rhombohedral perovskite lanthanum aluminate, Cr replacing Al, spin magnetic moments of 2 and 3 μB in charge states +1 and 0, respectively by r2SCAN meta-GGA (remark: the carrier changes its orbital on the way; from an extrapolated curve; such barriers missed their lab check, and real ones can be far lower) → classical hole trapping barrier from configuration-coordinate potential energy curves, defect charge 0 before capture 0.01 eV
4H-SiC in P63mc, Si on C's site next to a vacancy of C, on the hexagonal site of C and the quasi-cubic site of C, net spin 1 μB at charge +1 and 0 μB at charge 0, in a metastable form at charge +1 by DD-r2SCAN (remark: such barriers missed their lab check, and real ones can be far lower) → height of the crossing point above the initial-state minimum in the configuration coordinate diagram, electron capture at q = +1 1.61 eV, Marcus electron-capture barrier, q = +1 0.87 eV, Marcus activation energy for hole capture by the defect in charge state 0 0.33 eV
wurtzite aluminum nitride, O interstitial, spin magnetic moments of 0 and 1 μB in charge states 0 and -1, respectively by HISS (remark: one charge is never the lowest (negative U); the carrier changes its orbital on the way; one vibration describes it poorly; such barriers missed their lab check, and real ones can be far lower) → classical hole trapping barrier from configuration-coordinate potential energy curves, defect charge -1 before capture 0.76 eV
zinc-blende InP in F-43m, Cu on In's site, net spin 1 μB at charge -1 and 0 μB at charge -2 by HISS (remark: from an extrapolated curve; such barriers missed their lab check, and real ones can be far lower) → classical hole trapping barrier from configuration-coordinate potential energy curves, defect charge -2 before capture 0.78 eV
monoclinic HfO2 in P21/c, Si on Hf's site next to W on Hf's site, net spin 0 μB at charge +2 and 1 μB at charge +1 by HISS (remark: the host also self-traps holes; such barriers missed their lab check, and real ones can be far lower) → classical hole trapping barrier from configuration-coordinate potential energy curves, defect charge +1 before capture 1.79 eV, Marcus activation energy for hole capture by the defect in charge state +1 1.59 eV
zinc-blende gallium arsenide, defect pair of an As vacancy defect and a H interstitial, spin magnetic moments of 1 and 0 μB in charge states -1 and -2, respectively by r2SCAN meta-GGA (remark: one charge is never the lowest (negative U); the same atoms are lower as another defect; one vibration describes it poorly; such barriers missed their lab check, and real ones can be far lower) → height of the crossing point above the initial-state minimum in the configuration coordinate diagram, electron capture at q = -1 0.18 eV
wurtzite GaN in P63mc, Li on Ga's site next to interstitial F, net spin 1 μB at charge 0 and 0 μB at charge -1 by HSE06 hybrid DFT (remark: the same atoms are lower as another defect; such barriers missed their lab check, and real ones can be far lower) → height of the crossing point above the initial-state minimum in the configuration coordinate diagram, electron capture at q = 0 0.67 eV, Marcus electron-capture barrier, q = 0 0.74 eV, Marcus activation energy for hole capture by the defect in charge state -1 0.03 eV
diamond-cubic Ge in Fd-3m, In on Ge's site next to N on Ge's site, net spin 0 μB at charge 0 and 1 μB at charge -1 by HISS (remark: depends on the cell's size; from an extrapolated curve; such barriers missed their lab check, and real ones can be far lower) → height of the crossing point above the initial-state minimum in the configuration coordinate diagram, electron capture at q = 0 0.09 eV
monoclinic ZrO2 in P21/c, C on O's site, on the O site with 3 Zr neighbours at a mean 2.09 Å, net spin 2 μB at charge +2 and 1 μB at charge +1, in a metastable form at charge +2 by r2SCAN meta-GGA (remark: one charge is never the lowest (negative U); such barriers missed their lab check, and real ones can be far lower) → height of the crossing point above the initial-state minimum in the configuration coordinate diagram, electron capture at q = +2 0.54 eV, Marcus electron-capture barrier, q = +2 0.44 eV
diamond cubic silicon, defect pair of substitutional As and a N interstitial, spin magnetic moments of 0 and 1 μB in charge states +2 and +1, respectively by r2SCAN meta-GGA (remark: one charge is never the lowest (negative U); the pair isn't bound at some charges; one charge would lose its carrier to a band; such barriers missed their lab check, and real ones can be far lower) → classical hole trapping barrier from configuration-coordinate potential energy curves, defect charge +1 before capture 0.04 eV, Marcus activation energy for hole capture by the defect in charge state +1 0.04 eV
sinoite (disilicon dinitride oxide), O-on-N antisite, spin magnetic moments of 0 and 1 μB in charge states +1 and 0, respectively by r2SCAN meta-GGA (remark: one charge is never the lowest (negative U); one vibration describes it poorly; such barriers missed their lab check, and real ones can be far lower) → classical hole trapping barrier from configuration-coordinate potential energy curves, defect charge 0 before capture 0.33 eV
bixbyite In2O3 in Ia-3, Co on In's site, on the In site with 6 O neighbours at a mean 2.18 Å, net spin 1 μB at charge +1 and 2 μB at charge 0, in a metastable form at charge 0 by HISS (remark: a lower electronic state was found; from an extrapolated curve; such barriers missed their lab check, and real ones can be far lower) → height of the crossing point above the initial-state minimum in the configuration coordinate diagram, electron capture at q = +1 0.35 eV
low quartz (silica), defect pair of Al replacing Si and an O vacancy defect, total magnetic moment 0 μB for q = +1 and 1 μB for q = 0, metastable configuration at q = +1 by DD-r2SCAN (remark: it has rearranged away from the named sites; one charge is never the lowest (negative U); the carrier changes its orbital on the way; one vibration describes it poorly; such barriers missed their lab check, and real ones can be far lower) → classical hole trapping barrier from configuration-coordinate potential energy curves, defect charge 0 before capture 0.85 eV, Marcus activation energy for hole capture by the defect in charge state 0 0.41 eV
β-gallium oxide, K replacing Ga, Ga sublattice position coordinated by 6 O atoms, mean separation 2.00 Å, total spin magnetization 1 μB (charge state +1), 0 μB (charge state 0) by HSE06 hybrid DFT (remark: the same atoms are lower as another defect; the carrier changes its orbital on the way; such barriers missed their lab check, and real ones can be far lower) → height of the crossing point above the initial-state minimum in the configuration coordinate diagram, electron capture at q = +1 0.59 eV, Marcus electron-capture barrier, q = +1 0.81 eV
β-Si3N4 in P63/m, Ge on Si's site next to P on Si's site, net spin 1 μB at charge 0 and 0 μB at charge -1, in a metastable form at charge 0 by r2SCAN meta-GGA (remark: one charge is never the lowest (negative U); it has rearranged away from the named sites; one vibration describes it poorly; the carrier moves to other atoms on the way, and a lower barrier may exist; such barriers missed their lab check, and real ones can be far lower) → classical hole trapping barrier from configuration-coordinate potential energy curves, defect charge -1 before capture 0.28 eV, Marcus activation energy for hole capture by the defect in charge state -1 0.00 eV
corundum (alumina), defect pair of Mg replacing Al and an O vacancy defect, spin magnetic moments of 1 and 0 μB in charge states 0 and -1, respectively by HSE06 hybrid DFT (remark: such barriers missed their lab check, and real ones can be far lower) → height of the crossing point above the initial-state minimum in the configuration coordinate diagram, electron capture at q = 0 0.66 eV, Marcus electron-capture barrier, q = 0 0.53 eV, classical hole trapping barrier from configuration-coordinate potential energy curves, defect charge -1 before capture 1.54 eV, Marcus activation energy for hole capture by the defect in charge state -1 1.43 eV